Simulation summary

formula  space group  system  method  N–O bond length at the defect [angstrom]
theta-aluminum oxide  C2/m, #12  nitrogen at the oxygen position, charge state +2, 3-fold coordinated O site, C1 symmetry  RPBE at r²SCAN's lattice  1.404